DFT results

Calculations on BaCdAsF in P4/nmm with r²SCAN yield an avg. Bader vol. (Ba) of 25.5 Å^3, an avg. Bader vol. (Cd) of 20.6 Å^3, an avg. Bader vol. (As) of 32.5 Å^3 and an avg. Bader vol. (F) of 15.2 Å^3. With r2SCAN+rVV10, we obtain for C4H14Li2O12P4 in C2/c an avg. Bader vol. (Li) of 2.8 Å^3, an avg. Bader vol. (H) of 4.2 Å^3, an avg. Bader vol. (C) of 10.4 Å^3, an avg. Bader vol. (P) of 3.5 Å^3 and an avg. Bader vol. (O) of 17.7 Å^3. With r²SCAN, we obtain for V2NiCu in P4/mmm an avg. Bader vol. (V) of 10.6 Å^3, an avg. Bader vol. (Ni) of 13.3 Å^3 and an avg. Bader vol. (Cu) of 13.9 Å^3. Calculations on ScZr2Al2 in P4/mbm with r²SCAN yield an avg. Bader vol. (Sc) of 14.0 Å^3, an avg. Bader vol. (Zr) of 20.3 Å^3 and an avg. Bader vol. (Al) of 24.7 Å^3. With r²SCAN, we obtain for Sr4NiGa3 in Pmm2 an avg. Bader vol. (Sr) of 23.7 Å^3, an avg. Bader vol. (Ni) of 33.0 Å^3 and an avg. Bader vol. (Ga) of 37.2 Å^3. Calculations on ZrSnTe in P4/nmm with r²SCAN yield an avg. Bader vol. (Zr) of 15.9 Å^3, an avg. Bader vol. (Sn) of 25.4 Å^3 and an avg. Bader vol. (Te) of 32.4 Å^3. With r²SCAN, we obtain for Sr2Ag4In3Ga in P-4m2 an avg. Bader vol. (Sr) of 20.9 Å^3, an avg. Bader vol. (Ag) of 25.8 Å^3, an avg. Bader vol. (In) of 26.1 Å^3 and an avg. Bader vol. (Ga) of 22.5 Å^3. With r²SCAN, we obtain for NbZnGa2 in I-4m2 an avg. Bader vol. (Nb) of 15.8 Å^3, an avg. Bader vol. (Zn) of 14.4 Å^3 and an avg. Bader vol. (Ga) of 16.1 Å^3. Calculations on Nd2O2Te in I4/mmm with r²SCAN yield an avg. Bader vol. (Nd) of 18.4 Å^3, an avg. Bader vol. (O) of 13.6 Å^3 and an avg. Bader vol. (Te) of 42.8 Å^3. With r²SCAN, we obtain for SrCu4Al2 in I4/mcm an avg. Bader vol. (Sr) of 18.4 Å^3, an avg. Bader vol. (Cu) of 18.0 Å^3 and an avg. Bader vol. (Al) of 11.8 Å^3. With r²SCAN, we obtain for Ba2VO3(PO4) in Cm an avg. Bader vol. (Ba) of 26.4 Å^3, an avg. Bader vol. (V) of 7.8 Å^3, an avg. Bader vol. (P) of 2.9 Å^3 and an avg. Bader vol. (O) of 18.3 Å^3. Calculations on SrEr2O4 in Pnma with r²SCAN yield an avg. Bader vol. (Sr) of 16.1 Å^3, an avg. Bader vol. (Er) of 12.6 Å^3 and an avg. Bader vol. (O) of 14.5 Å^3. With r²SCAN, we obtain for SrZn(SO4)2 in R-3 an avg. Bader vol. (Sr) of 16.9 Å^3, an avg. Bader vol. (Zn) of 8.7 Å^3, an avg. Bader vol. (S) of 3.4 Å^3 and an avg. Bader vol. (O) of 13.5 Å^3. With r²SCAN, we obtain for MnNi2Cu in P4/mmm an avg. Bader vol. (Mn) of 10.3 Å^3, an avg. Bader vol. (Ni) of 11.9 Å^3 and an avg. Bader vol. (Cu) of 11.6 Å^3. With r²SCAN, we obtain for CoNi2Sb6 in P-31m an avg. Bader vol. (Co) of 14.0 Å^3, an avg. Bader vol. (Ni) of 13.7 Å^3 and an avg. Bader vol. (Sb) of 24.3 Å^3. Calculations on Sr3Ag4Si2 in C2/m with r²SCAN yield an avg. Bader vol. (Sr) of 20.2 Å^3, an avg. Bader vol. (Ag) of 28.5 Å^3 and an avg. Bader vol. (Si) of 28.7 Å^3. With r²SCAN, we obtain for Zr2Rh3Al9 in C2/c an avg. Bader vol. (Zr) of 15.9 Å^3, an avg. Bader vol. (Rh) of 33.7 Å^3 and an avg. Bader vol. (Al) of 9.6 Å^3. Calculations on SrBiIn2O6 in R3 with r²SCAN yield an avg. Bader vol. (Sr) of 16.8 Å^3, an avg. Bader vol. (Bi) of 16.9 Å^3, an avg. Bader vol. (In) of 12.0 Å^3 and an avg. Bader vol. (O) of 14.2 Å^3. With r²SCAN, we obtain for TlAg3S2 in Pbcn an avg. Bader vol. (Tl) of 27.9 Å^3, an avg. Bader vol. (Ag) of 19.2 Å^3 and an avg. Bader vol. (S) of 22.3 Å^3. With r2SCAN+rVV10, we obtain for Al(SeH)Se in Pm an avg. Bader vol. (Al) of 6.3 Å^3, an avg. Bader vol. (H) of 5.8 Å^3 and an avg. Bader vol. (Se) of 37.8 Å^3. Calculations on Na5AtBr4 in C2/m with r2SCAN+rVV10 yield an avg. Bader vol. (Na) of 9.8 Å^3, an avg. Bader vol. (At) of 54.6 Å^3 and an avg. Bader vol. (Br) of 43.4 Å^3. Calculations on Hg2CrTa2Se6 in C2/m with r2SCAN+rVV10 yield an avg. Bader vol. (Hg) of 36.0 Å^3, an avg. Bader vol. (Cr) of 10.3 Å^3, an avg. Bader vol. (Ta) of 13.2 Å^3 and an avg. Bader vol. (Se) of 27.4 Å^3. Calculations on Au4Zn3In in Pmma with r²SCAN yield an avg. Bader vol. (Au) of 20.6 Å^3, an avg. Bader vol. (Zn) of 11.9 Å^3 and an avg. Bader vol. (In) of 15.9 Å^3. Calculations on La3CoGa3Sn2 in P-62m with r²SCAN yield an avg. Bader vol. (La) of 23.7 Å^3, an avg. Bader vol. (Co) of 17.6 Å^3, an avg. Bader vol. (Ga) of 21.8 Å^3 and an avg. Bader vol. (Sn) of 33.2 Å^3.